Calculated properties

Crystal & Symmetry & System & Functional & Result \\
\hline
V₆Co₁₆GeSi₆ & Fm3̄m & - & DFT-PBE & lattice constant a 10.99 Å \\
Ni₈Ge₃Si & Imm2 & external pressure of 6 GPa & DFT-PBEsol & lattice constant a 3.915 Å; lattice constant b 9.869 Å; lattice constant c 6.789 Å; density 9.059 g/cm³; mean distance to the nearest neighbour 2.319 Å; shortest distance from Ni to its first shell of neighbours 2.232 Å \\
SrCaTi₂O₆ & Cmcm & - & DFT-PBE & lattice constant a 7.787 Å; lattice constant b 7.798 Å; lattice constant c 7.811 Å; density 4.473 g/cm³; mean distance to the nearest neighbour 2.081 Å; shortest distance from O to its first shell of neighbours 1.962 Å \\
Cu₂GaAlO₄ & P3̄m1 & - & DFT-PBE & lattice constant a 2.948 Å; lattice constant c 11.48 Å; density 5.529 g/cm³; mean distance to the nearest neighbour 1.898 Å; shortest distance from Cu to its first shell of neighbours 1.871 Å; longest distance from Cu to its first shell of neighbours 1.876 Å \\
Mg₆CdZnO₈ & P4/mmm & ε_biax = +1.5% in the (001) plane & DFT-PBE & lattice constant a 4.429 Å; lattice constant c 8.578 Å; density 4.457 g/cm³; mean distance to the nearest neighbour 2.109 Å; shortest distance from O to its first shell of neighbours 2.002 Å; longest distance from O to its first shell of neighbours 2.287 Å \\
NbSiC2 & P3m1 & - & DFT (r2SCAN) & lattice constant a 3.206 Å; lattice constant c 16.46 Å; density 4.930 g/cm³; mean distance to the nearest neighbour 1.963 Å \\
Zn₃CTe & Pmmm & - & DFT (LDA) & lattice constant a 3.358 Å; lattice constant b 3.839 Å; lattice constant c 6.458 Å; density 6.697 g/cm³; mean distance to the nearest neighbour 2.163 Å \\
Sc₂InAl₂N₅ & Immm & external pressure of 1.5 GPa & DFT-PBEsol & lattice constant a 3.082 Å; lattice constant b 4.410 Å; lattice constant c 15.31 Å; density 5.247 g/cm³; mean distance to the nearest neighbour 2.115 Å; shortest distance from N to its first shell of neighbours 2.070 Å \\